Simulation summary

| Formula | Case | Method | WF [eV] |
|---|---|---|---|
| Cu3Al2 | (001) film, about 10 Å thick ({103} on the underlying tetragonal axes), with Sn for the outermost Al | DFT (LDA) | 4.59 |